Computed values

DFT (PBEsol) gives monoclinic In$_{2}$SiGeO$_{7}$ (Cm) ([001] axis strained uniaxially by -0.8%) a mean atomic volume of 12.4 Å3/atom.
PBE+U predicts that orthorhombic CrMgK$_{2}$F$_{7}$ (Imma) has a mean atomic volume of 14.8 Å3/atom.
MACE-MPA-0 (machine-learned potential) predicts that tetragonal Ni$_{3}$Pt$_{3}$FeMn (P$\bar{4}$m2) has a mean atomic volume of 13.3 Å3/atom.
DFT (PBEsol) predicts that tetragonal LiNaBr$_{2}$ (P4/mmm) has a mean atomic volume of 23.2 Å3/atom.